Calculated properties

compound; symmetry; theory; total magnetic moment per atom [μB/atom]
Ga2Yb2CaH2; I4/mmm, no. 139; r2SCAN; 0.00
Ag2BaSe2; Pnma, no. 62; r2SCAN+rVV10; 0.00
YS2F; Cmmm; r2SCAN+rVV10; 0.00
LiKS; P4/nmm, no. 129; r2SCAN+rVV10; 0.00